Computed values

GeSb2Te4 (R-3m), Sb-site Cd (Cd_Sb), 1 of 8 replaced by DFT-LDA -> substitution energy -0.29 eV
NbMoSe4 (P-6m2), As substituting for Se (next to 3 Nb), 1 in 16 by DFT-LDA (remark: doubtful: it includes the strain energy of another functional's geometry) -> substitution energy 1.65 eV
SnPtS2Se2 (Pm), Se-site P (P_Se) (next to 2 Pt and 1 Sn), 1 of 8 replaced by GGA-PBE (remark: doubtful: it includes the strain energy of another functional's geometry) -> substitution energy 0.97 eV
rhombohedral Sb, substitutional Sn (Sn_Sb), 1 of 32 replaced by r²SCAN -> substitution energy -0.03 eV
BP (I-4m2), B-site Si (Si_B), doped at 1 in 16, biaxially strained by +1.5% in the (001) plane by MACE-MPA-0 (machine-learned potential) -> substitution energy 1.25 eV
bcc Fe (Im-3m), Ag substituting for Fe, 1 in 32 by MACE-MPA-0 (machine-learned potential) -> substitution energy 1.71 eV
PdPtSTe (R3m), S-site P (P_S), 1 of 7 replaced by r²SCAN+D3(BJ) -> substitution energy -0.21 eV
AgAlO2 (P63/mmc), Al-site Si (Si_Al), 1 of 8 replaced by MACE-MPA-0 (machine-learned potential) -> substitution energy 1.12 eV
Mn2HgSn (Pmmm), Sn-site Al (Al_Sn), 1 of 8 replaced by GGA-PBE -> substitution energy -0.58 eV
fcc CrH2, Cr-site Zr (Zr_Cr), 1 of 8 replaced by AM05 (remark: not the ground state; doubtful: it includes the strain energy of another functional's geometry) -> substitution energy -1.49 eV
HfTiN (Cmmm), Fe substituting for Ti, 1 in 8 by WC (remark: doubtful: it includes the strain energy of another functional's geometry) -> substitution energy 2.19 eV
hcp Mg (P63/mmc), substitutional Li (Li_Mg), 1 of 36 replaced by DFT-LDA (remark: doubtful: it includes the strain energy of another functional's geometry) -> substitution energy -0.10 eV